We ran HSE06 on interstitial H near the Si4O5N2/Si(001) interface (1.9 Å from interface 2 in a-Si4O5N2, bonded to 1 N for q = +1 and to 1 Si for q = -1) (remark: one site in one model; its depth differs with its charge; this method missed its lab check; includes rebonding) and found that its ΔQ between the relaxed geometries of charge states +1 and -1 is 5.6 amu^½ Å. When tin-doped In2O3 (Ia-3) containing 4.8×10²⁰ cm⁻³ of substitutional Sn_In (1.56% of that sublattice) (periodic array of neutral dopants, site beside 6 O, at the undoped r2SCAN lattice, a competing form, moved to the site beside 6 O, site symmetry 2) is calculated with r²SCAN (remark: not checked against measurements), the energy relative to the preferred form with site symmetry -3 is 0.070 eV, the average Sn nearest-neighbor distance is 2.104 Å, the shortest Sn nearest-neighbor distance is 2.063 Å, the longest bond length around Sn is 2.144 Å and the off-site displacement of the tin atom is 0.01 Å. We ran LAK on r2SCAN geometries on an O atom (bonded to 1 In, 1 Ga and 1 Zn; 2.54 Å from the defect) at interstitial H (charge -1; as H on metal; nearest metals Zn at 1.7 Å, In at 1.8 Å, In at 2.8 Å, Ga at 3.3 Å and Zn at 3.5 Å) in amorphous InGaZnO4 (cooled at 3 K/ps) (remark: such values missed their lab check; a learned potential made the glass; usually not the lowest form at this charge) and found that its ¹⁷O quadrupolar coupling constant C_Q is 5.10 MHz. We ran r2SCAN on r2SCAN+rVV10 geometries on 2H-WS2:As (P63/mmc, [As] = 7.7×10²⁰ cm⁻³, 2.08% of S sites) (periodically doped bulk layered solid, neutral dopants, cell held at the pristine r2SCAN+rVV10 size and shape, no spin-orbit interaction) (remark: not checked against measurements) and found that its energy of the conduction valley at 0.25 of the way from K to H relative to the band edge (undoped host) is 0.168 eV and its change on doping in the energy of the conduction valley at 0.25 of the way from K to H relative to the band edge is 0.019 eV. We ran r2SCAN-D4//ωB97X-D3(BJ) on dissociative ionization of gas-phase GaClI2 by electron impact to give GaClI⁺ + I + 2e⁻ (remark: not checked against measurements) and found that its thermochemical threshold at 0 K is 10.64 eV. We ran HSE06 ΔSCF on r2SCAN+rVV10 geometries on a surface Hf atom (bonded to 6 O, and to F of the adsorbate; 3.1 Å below the adsorbate-free surface's top heavy atom) beside intact adsorbed SiF4 on a-HfO2 (6.7 OH/nm²) (0.84 nm⁻² coverage) (remark: its lab check passed, but had no case like this; one small patch, and a learned potential made the glass; its calibration, in a metal, may not carry over; less sure for a transition metal in a compound) and found that its Hf 4f7/2 core-level binding energy (CLBE, from the surface's pre-adsorption vacuum level, aligned to one measured peak) is 21.27 eV. We ran RPBE//rev-vdW-DF2 on Al(CH3)Cl2* → AlCl2* + CH3* on Al/Sc-terminated Al3Sc(111) and found that its intrinsic activation energy of the surface step, from the adsorbed reactant is 0.82 eV and its TS energy vs. gas-phase reactant is 0.04 eV. We ran ωB97M-V//ωB97X-D3(BJ) on gaseous FeI2(CO)4 (name: tetracarbonyldiiodoiron) and found that its energy of the optimised, rearranged cation relative to the vertically ionised molecule is -0.73 eV and its negative-ion energy change on relaxing from the neutral's geometry is -0.63 eV. When the reaction Mo(CO)6 → Mo(CO)5* + CO at a full inhibitor layer of methanesulfonic acid (bound by MeSO3H + OH* → CH3SO3* + H2O; 3.6 per nm²) on a-Al2O3 (7.2 OH/nm²) (at a gas pressure of 10 Pa, in a 1.11 nm² simulation cell) is calculated with transition-state theory on HSE06-D3(BJ)//r2SCAN+rVV10 (remark: not checked against measurements; an unconfirmed saddle; one patch of a glass that a learned potential made; the slab has a lower form; with estimated vibrations), the common logarithm of the net per-site reaction rate in s⁻¹ at 150 °C, competition from other reactions ignored is -28.5, the common logarithm of the net per-site reaction rate in s⁻¹ at 250 °C, competition from other reactions ignored is -22.9 and the common logarithm of the net per-site reaction rate in s⁻¹ at 350 °C, competition from other reactions ignored is -19.0. When the aqueous cleavage of the Si-Si bond of Si(OH)-Si under the dimer of a nine-atom cage cut from Si(100) and capped with H (a cluster model of silicon) by HF (with 3 extra explicit water molecules and 1 M etchant, via an associative route) is calculated with LC-ωPBE-D3(BJ)/SMD//B3LYP-D4 (remark: this method missed its lab check; the change with temperature is unreliable), the log10 of the pseudo-first-order Eyring rate constant per bond in s⁻¹ at 80 °C and 1 mol/L etchant is -2.5. When a surface O atom (bonded to Si, and to Al of the adsorbate; 0.3 Å below the adsorbate-free surface's top heavy atom) beside the adsorbed product of the step O-H* + AlMe2Cl → O-AlMeCl* + CH4 on (101) face of alpha-cristobalite SiO2 carrying 4.9 hydroxyls per square nanometre as single silanols (0.61 nm⁻² coverage) is calculated with PBEsol ΔSCF on r2SCAN+rVV10 geometries (remark: its lab check passed, but had no case like this; the product may have lower forms), the O 1s core-level binding energy (CLBE, from the surface's pre-adsorption vacuum level, aligned to one measured peak) is 536.89 eV and the O 1s BE shift from the substrate signal is -1.05 eV. When an F atom (in F3S; bonded to S; F-S 1.55 Å; one of 2 alike) of reacted SF6 (split into F3S (on O) and 3 × F (on Mo)) on Mo(110), with half a layer of O in threefold hollows (2×1) (coverage 0.89 per nm²) is calculated with r2SCAN ΔSCF on r2SCAN+rVV10 geometries (remark: not checked against measurements; other products may be lower), the F 1s BE shift (after adding the work function of the surface without adsorbates, reference: F attached to S in SF6 vapor) is -2.44 eV, the initial-state contribution to the fluorine 1s chemical shift from fluorine bonded to sulfur in SF6 vapour, corrected by adding the adsorbate-free substrate's work function is 1.10 eV and the final-state effect on the F 1s core-electron binding energy shift from F bonded to S in gaseous SF6, with energy scales aligned by adding the adsorbate-free surface's work function is -3.54 eV. We ran ωB97M-V//ωB97X-D3(BJ) on the gas-phase ion-pair formation e⁻ + BH(OMe)2 → B(OMe)2⁺ + H⁻ + e⁻ (remark: not checked against measurements) and found that its thermochemical threshold at 0 K is 9.73 eV. We ran B2GP-PLYP-D3(BJ)//ωB97X-D3(BJ) on the gas-phase dissociative electron attachment e⁻ + SbEt2 → SbEt⁻ + C2H5 (remark: not checked against measurements) and found that its thermochemical threshold at 0 K is 1.08 eV. When the gas-phase dissociation Ru(Me-amd)2(CO)2 → Ru(Me-amd)(CO)2 + Me-amd (Me-amd: N,N'-dimethylacetamidinato) is calculated with ωB97M-V//ωB97X-D3(BJ) (remark: not checked against measurements), the bond dissociation energy (BDE) at 0 K is 3.08 eV. When an O atom (bonded to 2 Ga and 1 Zn at 1.85 to 1.91 Å) in amorphous In-Ga-Zn-O (In:Ga:Zn = 1:2:1) (pristine, quenched model 4) is calculated with LAK on r2SCAN geometries (remark: such values missed their lab check; a learned potential made the glass), the ¹⁷O quadrupolar coupling constant C_Q is 5.52 MHz. When interstitial As in ZrO2 (Pca21) is calculated with r²SCAN (remark: the guest may have taken a host atom's site; this charge state isn't settled), the Bader charge on As for defect charge state q = -3 is -1.25 e. When RhCl(CO)* dissociation to Rh(CO)* + Cl* at the (211) surface of rhodium is calculated with optB88-vdW//rev-vdW-DF2 (remark: this method puts whole depositions too far uphill), the reaction energy E_rxn, non-interacting separate adsorbates is -0.15 eV. We ran LDA on r2SCAN+rVV10 geometries on a freestanding (100)-oriented brookite (Pbca) TiO2 film 6 cation layers thick (indexed using lattice constants 9.2 × 5.4 × 5.1 Å, double-sided O adsorption as peroxo species, +1 O per face per lateral cell of 28 Å²) (remark: not checked against measurements; these methods wrongly put other TiO2 phases below rutile) and found that its total energy referenced to the bulk P42/mnm rutile phase and isolated O2 molecules (T = 0 K) is 316.6 meV per cation and its bulk energy of the corresponding polymorph with respect to rutile (P42/mnm) is -31.7 meV per cation. We ran PBEsol ΔSCF on HSE06 geometries on an added F atom (bonded to 1 Si at 1.61 Å; 0.2 Å into the amorphous SiO2 from the interface) at a regular Si-Si bond with added 2 F (charge 0; 1.1 Å into the Si from the interface) in a stack of SiO2 on Si(001) (model 2) (remark: atoms' shifts narrowly missed their lab check; one small model of the interface) and found that its depth of the F 1s core level below the Si valence band maximum, calibrated using one measured XPS peak is 685.83 eV. When HfCl4 adsorbed on a full inhibitor layer of 3-hexyne (bound by hexyne + H* → C6H11*; 2.8 per nm²), less one molecule per cell, on model native oxide of Cu: Cu2O(100), bridging OH coverage 5.6 per nm² (1.43 nm² of surface per supercell) is calculated with transition-state theory on optB88-vdW//r2SCAN+rVV10 (remark: not checked against measurements; with estimated vibrations), the Arrhenius activation energy Ea,des for desorption of the intact molecule, T = 250 °C is 1.23 eV, the common logarithm of k_des in s⁻¹ for the molecularly adsorbed species leaving intact at 150 °C is 2.5, the common logarithm of k_des in s⁻¹ for the molecularly adsorbed species leaving intact at 250 °C is 5.3 and the common logarithm of k_des in s⁻¹ for the molecularly adsorbed species leaving intact at 350 °C is 7.2. We ran r2SCAN+rVV10 on Si dangling bond with mixed Ge/O/Si backbonding near the interface of a HfO2/SiO2 stack on Si0.5Ge0.5(001) pseudomorphic to Si (0.4 Å into the Si0.5Ge0.5 from interface 4, the lower (001) face of Si0.5Ge0.5 against SiO2, total charge 0, reaction: Si• + H2 → Si-H + H) (remark: one path at one site in one model; the released atom ends up bonded, not free; the same calculation in HSE06 missed its lab check) and found that its forward reaction barrier is 1.00 eV. We ran HISS on the S_Si–Sn_Si center in diamond cubic elemental silicon (μ_tot(q = +1) = 1 μB, μ_tot(q = 0) = 0 μB) (remark: such barriers missed their lab check, and real ones can be far lower) and found that its activation barrier for capture of an electron at charge +1, Marcus model is 0.38 eV. We ran PBE0-D3(BJ)//ωB97X-D3(BJ) on the gas-phase dissociative ionization e⁻ + Ru(PF3)4 → Ru(PF3)3⁺ + PF3 + 2 e⁻ (remark: not checked against measurements) and found that its thermochemical threshold at 0 K is 9.23 eV. We ran r2SCAN+rVV10//rev-vdW-DF2 on SiH3(ads) on C54-TiSi2(111) (Si-term., 8.8 Br/nm² preadsorbed) (slab area 1.36 × 10⁻¹⁴ cm² per cell) (remark: the same calculation in rev-vdW-DF2 missed its lab check on clean surfaces; the surface itself rearranges; an adsorbed state may be short-lived; the layer has a lower arrangement that the search missed; the search may have missed a lower arrangement of the layer; may include a further rebuilding of the surface; the layer is metastable) and found that its reaction energy of formation from gaseous SiH4 and gaseous H2 is 0.56 eV and its coverage-induced change in adsorption energy from the clean surface (positive if weaker) is 0.99 eV. We ran RPBE//r2SCAN+rVV10 on the reaction Ni* + Hhfac(g) → Ni(hfac)* + H* (on O) at a top Ni atom (originally bonded to 5 O) on bare NiO(100) (1.38 nm² cell) (remark: not checked against measurements) and found that its reaction energy of the ligand's uptake is 0.65 eV. We ran ωB97M-V//r2SCAN+rVV10 on HfCl4 adsorbed on a full inhibitor layer of 1,2-ethanedithiol (bound by ethanedithiol + NH2* → C2H5S2* + NH3; 3.4 per nm²) on amorphous Si3N4 surface with 4.3 NH2 nm⁻² and 4.3 NH nm⁻² (1.16 nm² of surface per supercell) (remark: not checked against measurements; one patch of a glass that a learned potential made; the reference layer relaxed to a lower form; the slab has a lower form) and found that its adsorption energy of the intact molecule, negative when bound is -1.31 eV. When gaseous ZnHBr (name: bromohydridozinc) is calculated with ωB97M-V without VV10//ωB97X-D3(BJ) (remark: not checked against measurements), the isotropic static electronic polarizability is 7.11 Å^3. We ran RPBE//rev-vdW-DF2 on the reaction C6H6* → cyclo[CCHCHCHCHCH]* + H* on Si-terminated hexagonal MoSi2(10-11) (remark: not checked against measurements) and found that its reaction energy E_rxn, non-interacting separate adsorbates is -0.19 eV. When the reaction TiNI* + H* → TiN* + HI* on N/Ti-terminated TiN(100) is calculated with RPBE//rev-vdW-DF2 (remark: no saddle, and the path may rise further; the top lies below the separated reactants or products), the ΔE_max of the proposed path vs. separately adsorbed reactants is 2.18 eV. We ran optB88-vdW//rev-vdW-DF2 on H transfer from adsorbed SiH2I to the Ni/Si-terminated NiSi(010) surface (unit cell with b < a < c) to give SiHI* and H* (remark: the same calculation in rev-vdW-DF2 missed its lab check; the barrier may be too low, as DFT didn't follow the whole path) and found that its intrinsic activation energy of the surface step, from the adsorbed reactant is 0.45 eV. We ran transition-state theory on PBEsol with r2SCAN+rVV10's prefactor on a single Cu adatom at an A-type step on Cu(111) with Ag in every other edge site (remark: the same calculation in r2SCAN+rVV10 missed its lab check on barriers; the added element's arrangement is assumed; only a scale, as the barrier is under 3 kT) and found that its adatom jump rate per path on the terrace at 25 °C is 1.6e+11 s⁻¹, its adatom jump rate per path on the terrace at 100 °C is 2.6e+11 s⁻¹, its adatom jump rate per path on the terrace at 250 °C is 4.6e+11 s⁻¹ and its adatom jump rate per path on the terrace at 400 °C is 6.4e+11 s⁻¹.